Calculated properties

Task: estimate the PBEsol result for FeLiO4V (Cmcm).
Answer: highest zone-centre vibration of the computed cell 809.8 cm⁻¹ and largest spin moment on one atom 3.296 μB

Task: estimate the LDA result for the (110) surface of Sc3InN4 (P4/mmm) (11.4 Å film).
Answer: ionization potential 4.1 eV

Task: estimate the r2SCAN result for nantokite (ClCu).
Answer: bulk modulus 57 GPa
When it is measured, the bulk modulus is 39.3 GPa (sphalerite).

Q: What does PBE0@PBE give for Mg6SeTe5 (P31m)?
A: The calculated band gap is 3.7 eV.

Task: estimate the PBEsol result for Hf_Ta in Fe4MnTa (P6_3mc) (25% Hf doping).
Answer: density of states within about 0.4 eV of the Fermi level 1.179 states/eV per atom, spin polarisation near the Fermi level -5.11 %, net spin moment of the cell 32.3 μB and largest spin moment on one atom 3.118 μB

Task: estimate the rev-vdW-DF2 result for the Al2InP3(100) surface (Cmc2_1) (17.9 Å thick layer).
Answer: calculated band gap 1.7 eV

Q: What does PBEsol give for Co_Cr in calcite-type BCrO3 (1 of 8 replaced)?
A: The substitution energy is 2.6 eV.

Q: What does PBE give for the (100) surface of epsilon-Ag3Sn (Pmmn) (7.3 Å film)?
A: The work function is 4.4 eV.

Task: estimate the PBE result for a neutral As-on-Ga antisite (site 2 of 2) in InGa2AlAs4 (P3m1) (32-atom cell, from the pure elements) (remark: doubtful: it includes the strain energy of another functional's geometry).
Answer: defect formation energy 1.8 eV

Q: What does LDA give for BiSbSeTe2 (P21/m) (remark: doubtful: the gap is so narrow that the bands may be crossed or inverted)?
A: The calculated smallest direct gap is 0.116 eV.

Task: estimate the r2SCAN result for Si_Al in rock salt AlAs (Fm-3m) (1 of 16 replaced).
Answer: lattice constant a 5.254 Å, mean distance from the doped site to its 6 nearest neighbours 2.586 Å and change in volume per atom -0.293 %

Task: estimate the PBEsol result for As_Ge in GeSi (Imm2) (doped at 1 in 16, biaxially strained by -1% in the (001) plane (tetragonal {100})).
Answer: substitution energy 0.3 eV

Task: estimate the PBE result for a (001) film of TiSi2 (about 9 Å thick, with Ta for the outermost Ti).
Answer: calculated band gap 0.0 eV

Task: estimate the PBE+D3(BJ) result for the HgSe2Zn(11-20) surface (P3m1) (4.2 Å thick layer).
Answer: ionization potential 5.9 eV

Q: What does PBE give for In_Ge in GeMoSi5W2 (P1) (1 of 4 replaced)?
A: The density of states within about 0.4 eV of the Fermi level is 0.174 states/eV per atom.

Task: estimate the PBE result for C3GeSi4 (P-43m).
Answer: energy of formation 0.2 eV per atom

Task: estimate the MACE-MPA-0 (machine-learned potential) result for GeNi2Si (Pmm2).
Answer: elastic constant C44 75.00 GPa and Poisson's ratio (Hill average) 0.344

Task: estimate the PBE result for a (001)-oriented slab of AsY (with a thickness of about 12 Å).
Answer: work function 3.9 eV

Task: estimate the PBEsol+D3(BJ) result for Ca2SeTe (R-3m).
Answer: calculated smallest direct gap 2.373 eV

Q: What does PBE give for AuPdSn2 (P-3m1)?
A: The density of states within about 0.2 eV of the Fermi level is 0.334 states/eV per atom and the mean Fermi velocity is 9.938 10⁵ m/s.

Task: estimate the PBE result for Na4MgTe2BrCl (I4mm) (remark: doubtful).
Answer: static permittivity 15

Task: estimate the r2SCAN result for the BaN2(010) surface (C2/c) (6.5 Å thick layer).
Answer: surface energy 0.6 J/m²

Q: What does PET-OMat-S (machine-learned potential) give for a neutral Al-on-In antisite (site 1 of 2) in In2Ga2AlAs5 (R3m) (40-atom cell, from the pure elements)?
A: The defect formation energy is -0.6 eV.

Task: estimate the LDA result for C5Hf3NW3 (P31m).
Answer: density 14.59 g/cm³, mean distance to the nearest neighbour 2.201 Å, lattice constant a 5.172 Å, lattice constant c 5.703 Å, mean distance from N to its 6 nearest neighbours 2.238 Å and mean distance from C to its 6 nearest neighbours 2.239 Å